| formula | symmetry | system | theory | remark | result |
|---|---|---|---|---|---|
| (110) surface of tungsten with a 2×1 superstructure of oxygen in threefold hollows at half-monolayer coverage | - | C atom (in C2H5; bonded to 3 H and C) of the adsorbed product of the step ZnEt2 → ZnEt* + Et*, θ = 0.88 nm⁻² | PBEsol ΔSCF on r2SCAN+rVV10 geometries | not checked against measurements; the product may have lower forms | ΔBE (C 1s, adsorbate-free surface WF added) vs. C bonded to 3 H and C in DEZn gas -1.11 eV |
| cluster of 4 Fe atoms on Cu(100) | - | putative global minimum, unreacted with the surface | RPBE | the same calculation in r2SCAN+rVV10 missed its lab check | Eb = [n E_adatom/slab − E_cluster/slab − (n − 1) E_slab]/n 0.77 eV; single-atom removal energy, referenced to an isolated adatom on the surface 1.23 eV; energy per metal atom referenced to the bulk phase of the metal 1.01 eV; energy released per atom on forming the adsorbed cluster from free gas-phase atoms (positive if exothermic) 3.26 eV; energy required to break up into separate 2- and 2-atom clusters on the surface 1.29 eV |
| Hf0.5Zr0.5O2:Tb (18.8 cat%) in the monoclinic P21/c phase with compensating V_O on 4.69% of sites | - | stress-free, Hf13Zr13Tb6O61 SQS supercell, one configuration | DFT-PBEsol | not checked against measurements | orientationally averaged ε∞ 4.91 |
| AlN(0001), with three F for every four top Al atoms | - | surface Al atom (bonded to 3 N, and to Cl of the adsorbate; 1.7 Å below the adsorbate-free surface's top heavy atom) beside reacted SiMe3Cl (split into C3H9Si (on F) and Cl (on Al)), coverage 1.00 per nm² | r2SCAN+rVV10 | the slab has an unscreened polarization field; other products may be lower | shortest Al-N bond distance 1.88 Å; Al-N bond length (max) 1.91 Å; d(Al–Cl_ads) 2.14 Å |
| amorphous In-Ga oxide (In:Ga = 2:1) | - | O atom (neighbours In at 2.11 Å (which has 5 O), In at 2.12 Å (6 O), In at 2.29 Å (5 O), In at 2.57 Å (6 O); 2.57 Å from the defect) at an O vacancy (charge 0; the missing O was bonded to 3 In; nearest metals In at 1.6 Å, In at 1.9 Å, In at 2.3 Å, In at 3.3 Å and In at 3.5 Å) | r2SCAN with half a core hole | such values missed their lab check; a learned potential made the glass | chemical shift of the O K absorption edge onset vs. the same atom with the defect absent -0.38 eV; centre-of-gravity shift of the O K-edge absorption spectrum with respect to the same atom in the defect-free cell -0.24 eV |
| the first transition state in the aqueous cleavage of the Si-O bond of Si(OH)2-O in the ring Si(OH)2O(SiH2O)4 (a cluster model of SiO2) by H2PO4⁻ | - | 3 further explicit waters, etchant at 1 mol/L, associative path; at this point: Si-O forms | B3LYP-D4/C-PCM | - | Si–O distance to the leaving group 1.647 Å; imaginary frequency (absolute value) 114 1/cm; length of the forming Si–O bond 2.295 Å; entering group–reaction centre–leaving group angle 81 ° |
| beta-Ga2O3 | - | defect pair of magnesium substituting for gallium and a gallium-site vacancy, Ga sites: CN = 4 to O, d_avg = 1.84 Å, and CN = 6 to O, d_avg = 2.00 Å, M = 2 μB (q = -2), 1 μB (q = -3), metastable at q = -2 | HISS | the pair isn't bound at some charges; an unsure charge correction; its two charges lie on unlike sites; this method missed its lab check | charge-state transition level (3−/2−) referenced to the VBM 2.38 eV; charge-state transition level (3−/2−) under the CBM 3.01 eV |
| reaction HfCpNCl* → HfNCl* + (Cp)* on Hf/N-terminated HfN(100) | - | - | RPBE//rev-vdW-DF2 | the saddle has no imaginary mode on a rigid slab; close to its periodic image, so may depend on the cell's size; the barrier may be too low, as DFT didn't follow the whole path; DFT didn't follow the whole path | activation barrier relative to the adsorbed reactant 1.66 eV |
| near-interfacial O_i defect in an a-HfO2/a-InGaZnO4 stack | - | 0.8 Å inside amorphous HfO2 from interface 2, 1×Hf + 1×In + 1×O bonding in charge state 0, 3×Hf + 1×In in charge state -2 | TASK | one site in one model; not converged with the cell's size; the same calculation in HSE06 missed its lab check | defect level (0/-2) above EV of a-InGaZnO4 1.25 eV |
| indium zinc oxide (amorphous, 1 In per 1 Zn) | - | Zn atom (bonded to 4 O; 3.26 Å from the defect) at interstitial H (charge -1; as a hydroxyl; nearest metals In at 2.2 Å, Zn at 2.3 Å, Zn at 2.3 Å, Zn at 2.5 Å and Zn at 2.8 Å) | LAK on r2SCAN geometries | such values missed their lab check; a learned potential made the glass; it may ionize in a larger cell; metals trap two of the electrons, and in HSE06 such forms are almost never as stable as charge +1 | ⁶⁷Zn C_Q 22.5 MHz |
| hydroxylated monoclinic HfO2(001), with 7.6 bridging OH per nm² | - | band of the Hf-Cl stretch of Cl bonded to Hf (the higher in wavenumber of 2 such; one mode per cell) at the reacting site before the step O-H* + O-HfCl3* → (O)2HfCl2* + HCl (earlier: HfCl4 binds at O-H and loses Cl as HCl; one surface proton had also moved), 1.1 nm² cell | DFT-PBEsol | - | ⟨d⟩ of the stretching bonds 2.365 Å |
| H abstraction from NH3* forming NH2* and H* on Mo(321) functionalized with 1.8 acac per nm² | - | 1.67 nm² cell, acac: acetylacetonate | optB88-vdW//rev-vdW-DF2 | the same calculation in rev-vdW-DF2 missed its lab check on clean surfaces' barriers; the layer has a lower arrangement that the search missed; the clean surface's cell may differ in width | transition-state energy relative to that on the clean surface, both referenced to the gas phase 0.03 eV |
| third transition state in the aqueous cleavage of the Zr-O bond of Zr(OSiH3)2(OH)-OSiH3 (a cluster model of a silicate of Zr) by H2O2 (keeping its O-O bond) | - | 3 further explicit waters, etchant at 1 mol/L, a path on which the metal first binds the new group; at this point: 2 H transfers | B3LYP-D4/C-PCM | - | Zr–O distance to the leaving group 2.211 Å; imaginary frequency (absolute value) 639 1/cm |
| V_O with 2 N substituting for 2 adjacent O, near the amorphous SiO2/amorphous InGaZnO4 interface | - | in the amorphous InGaZnO4, 6.4 Å away from interface 1 | DFT-HSE06 | one site in one model; shallow levels aren't counted; the defect moves or rebonds away from this site; a nearby site is lower; a lower state of another sort isn't counted; includes a wider rearrangement of the stack; a more oxidized form may be more stable | stable charge state at the VBM of amorphous InGaZnO4 6 e; stable defect charge for the Fermi level at the bottom of the conduction band of amorphous InGaZnO4 0.00 e |
| hydroxylated bixbyite In2O3(111) surface with a bridging OH density of 3.4 nm⁻² | - | reaction O-H* + InMe2Cl → O-InMeCl* + CH4 (first ligand exchange), in-plane supercell area 1.78 nm² | transition-state theory on HSE06-D3(BJ)//r2SCAN+rVV10 | r2SCAN+rVV10 missed its lab check on barriers; a higher saddle may lie on the way | log10 k_ads→TS (k in s⁻¹) at 100 °C -3.8; log10 k_ads→TS (k in s⁻¹) at 200 °C 0.0; log10 k_ads→TS (k in s⁻¹) at 300 °C 2.5; log10 k_ads→TS (k in s⁻¹) at 400 °C 4.3 |
| gaseous Ru(EtCp)Et | - | name: ethyl(ethylcyclopentadienyl)ruthenium | binary-encounter-Bethe (BEB) theory on G0W0 levels//ωB97X-D3(BJ) | not checked against measurements | maximum total EI cross section 33.0 Å²; energy of the electron-impact ionisation cross-section maximum 70 eV |
| ZrCl4 adsorbed on bare monoclinic WO3(001) | - | coverage 0.92 per nm², intact | r2SCAN+rVV10 | - | sum of the net atomic Bader charges over the adsorbate 0.12 e; E_vac(after adsorption) − E_vac(before adsorption) 0.57 eV |
| MgZnO2 (Pmc2₁) with 6.25% In substitution for Zn (1.3×10²¹ cm⁻³) | - | atomically ordered alloy, neutral dopants on a regular lattice, r2SCAN cell of the dopant-free crystal, SOC off | HSE06 on r2SCAN geometries | this method missed its lab check | calculated carrier-induced bandgap shift at matched electron density (undoped host, uniform neutralising background) -0.164 eV; shift of the absorption edge to higher energy in the dopant-free host with the same number of extra electrons in jellium 0.994 eV; electron optical mass in the jellium-doped pure host at equal carrier density 0.473 mₑ; bare free-carrier plasmon energy of the impurity-free host with the same number of added electrons in jellium 1.96 eV |
| complex formation in water (C2H5NO2 + [WO4]²⁻ → [WO3(C2H3NO2)(H2O)]²⁻) | - | ligand, in any protonation state: acetohydroxamate | ωB97M-V/SMD//B3LYP-D4 with 12 explicit outer waters | not checked against measurements, and ωB97M-V/SMD's mean absolute error on binding constants is 2.5 log units | log Keq at 25 °C 0.7; standard-state reaction Gibbs free energy (25 °C) -3.8 kJ mol⁻¹ |
| indium zinc oxide (amorphous, 5 In per 1 Zn) | - | In atom (bonded to 6 O at 2.10 to 2.47 Å), no defects, quench #7 | r2SCAN with semicore states | such values missed their lab check, which had only other elements; a learned potential made the glass | nuclear quadrupole interaction constant C_Q(¹¹⁵In) 168 MHz |
| low-density a-InGaZnO4 (ρ = 4.75 g/cm³) | - | O atom (neighbours Ga at 1.84 Å (which has 4 O), Ga at 1.89 Å (4 O), Ga at 1.92 Å (4 O)), undefected host, quenched structure no. 7, broadening width 1 eV, energies corrected to reproduce the experimental peak in ZnO | LAK with a full core hole on r2SCAN geometries | such values missed their lab check; a learned potential made the glass | X-ray absorption onset E_onset at the O K edge (0.25 Mb criterion) 532.88 eV; O K-edge absorption centroid position in the 528–548 eV window 538.55 eV; O K-edge XAS peak position (only peak) 536.1 eV |
| B/P co-doped amorphous silica (3 B and 2 P per 14 Si, Si28B6P4O75 supercell) | - | reaction P-O + CH3OH → P-OCH3 + H-O of one molecule with one P-O bond, attack on P with 4 O ligands, at one bond of length 1.56 Å selected for a low TS, leaving O attached to 1 P and 1 Si at 147° relative to the bond | PBE0-D3(BJ) on r2SCAN+rVV10 geometries | the glass is a bond-switching model | calculated HOMO–LUMO gap at Γ of the initial molecule-free cell 7.63 eV; calculated Eg (supercell, Γ, pre-reaction complex) 7.18 eV; calculated Γ-point band gap of the product supercell 7.67 eV |
| product complex of the gas-phase protolysis Ru(C2H5)Cp(CO)2 + HBr → Ru(C2H5)Br(CO)2 + CpH | - | spin-zero state | ωB97X-D3(BJ) | - | length of the Ru–C bond that is cleaved in the reaction 2.33 Å; bond order (Mayer) of the Ru–C bond broken on going from reactants to products 0.87; length of the H–Br bond that is cleaved in the reaction 5.17 Å; bond order (Mayer) of the H–Br bond broken on going from reactants to products 0.00; ruthenium–bromine distance for the bond that the reaction forms 2.53 Å; Ru–Br Mayer BO (bond made in the reaction) 0.81 |
| bare, unpassivated (-111) surface of the monoclinic polymorph of ZrO2 | - | C atom (in C2F3O2; bonded to 2 O and C) of reacted CF3COOH (split into C2F3O2 (on Zr) and H (on O)), θ = 0.75 nm⁻² | HSE06 ΔSCF on r2SCAN+rVV10 geometries | not checked against measurements; other products may be lower; less sure, as electrons probably drifted into a level that the hole pulls down | C 1s binding energy minus that of C bonded to 2 O and C in gaseous CF3COOH -2.21 eV |
| [WO(C6H4O2)(OH)(H2O)2] dissolved in water | - | octahedral, doublet, ligand bound by 2 phenolic O; ligand, in any protonation state: catecholate | B3LYP-D4/C-PCM with 12 explicit outer waters | - | mean W–O(phenolic) bond length 2.018 Å; mean W–O(oxido) bond length 1.733 Å; d_avg(W–OH) 2.001 Å; mean W–O(H2O) bond length 2.181 Å; number of H-bonds donated by the solute to the outer waters 5; H-bond count with outer waters (solute as acceptor) 5 |
| decomposition of surface-bound RhCl(CO)2 to surface-bound Rh(CO)2 and Cl on Rh(211) with 7.5 coadsorbed CH3 per nm² | - | slab cell with a surface area of 1.07 nm² | harmonic transition-state theory on r2SCAN+rVV10//rev-vdW-DF2 | the same calculation in rev-vdW-DF2 missed its lab check on clean surfaces' barriers; the barrier may be too high, as the path starts above the reactants' lowest state; the saddle has no imaginary mode on a rigid slab; the slab's lower magnetic state isn't used; may be too fast, as any rise to the separated fragments isn't counted | log10 of the unblocked reaction probability per gas-surface encounter at 300 °C (no blocking by the layer) 0.0 |
| the gas-phase dissociative ionization e⁻ + CoCp(CO)(NCMe) → CoCp(NCMe) + CO⁺ + 2 e⁻ | - | NCMe: acetonitrile | ωB97M-V//ωB97X-D3(BJ) | not checked against measurements; the double hybrid and the other functionals disagree; a ground state's spin is unsure | reaction threshold energy from thermochemistry at 0 K 14.96 eV |
| wurtzite GaN | P63mc | Mn on Ga's site next to interstitial N, charge -1, spin 2, about Cs symmetry, nucleus: Ga with 4 N at 1.92 to 1.96 Å, 3.19 Å from the atom with the most spin, mean of 2 alike | r2SCAN on HSE06 geometries | - | e²qQ/h for ⁶⁹Ga -13.0 MHz; spin-up minus spin-down electron count in the atom's Voronoi cell 0.008 electrons |
| indium zinc oxide (amorphous, 1 In per 2 Zn) | - | O atom (of those within 4 Å) whose 1s level changes most at an O vacancy (charge +2) | LAK on r2SCAN geometries | such values missed their lab check; a learned potential made the glass; some sites aren't minima in HSE06; some sites include a lasting rearrangement of the glass | ¹⁷O C_Q magnitude (mean of 31 sites) 2.99 MHz; lowest absolute value of C_Q(¹⁷O) across 31 sites 1.28 MHz; largest absolute ¹⁷O quadrupole coupling constant C_Q among 31 sites 5.13 MHz; site-to-site variation in the absolute ¹⁷O quadrupole coupling constant C_Q (1σ, 31 sites) 1.06 MHz; mean abs(C_Q) of ¹⁷O bonded to 2 In and 1 Zn (3 sites) 3.64 MHz; mean abs(C_Q) of ¹⁷O bonded to 2 In and 2 Zn (8 sites) 2.73 MHz |
| vacancy on an O site with H incorporated, near the interface of Al2O3 on In0.5Ga0.5As(001) with As termination | - | depth 1.8 Å into a-Al2O3 above interface 1, the upper In0.5Ga0.5As(001) face with As termination | HISS | one site in one model; shallow levels aren't counted | stable charge state at the VBM of In0.5Ga0.5As 1 e; thermodynamically stable charge state at EF = E_CBM in In0.5Ga0.5As -1 e |
| NiAl | Pm-3m | Os on Al's site, rich limits set by the pure elements or spontaneous vacancies, ignoring other compounds | RPBE on r2SCAN geometries | not checked against measurements | defect formation energy of dissolved Os, Ni-rich chemical potentials, bulk Os reference 1.18 eV; defect formation energy of dissolved Os, Al-rich chemical potentials, bulk Os reference 2.22 eV |
| amorphous InGaZnO_x (In/Ga/Zn molar ratio 5/1/6) | - | In atom (bonded to 4 O and 1 H; to 5 O without the defect; 1.83 Å from the defect) at an O vacancy holding one H (charge -1; as H on metal; the missing O was bonded to 2 In and 2 Zn; nearest metals Zn at 1.8 Å, In at 1.9 Å, In at 1.9 Å, Zn at 2.5 Å and Zn at 3.1 Å) | DFT-r2SCAN | not checked against measurements; a learned potential made the glass; the structure isn't a minimum in HSE06; metals trap two of the electrons, and in HSE06 such forms are almost never as stable as charge +1; without the cell's charged background, about 0.2 eV higher per unit of positive charge; with the core hole its sign may differ | initial-state chemical shift of the In 1s binding energy from its mean in the defect-free film 0.90 eV; initial-state In 1s core-level shift (CLS) from the same atom's binding energy in the pristine structure 0.39 eV |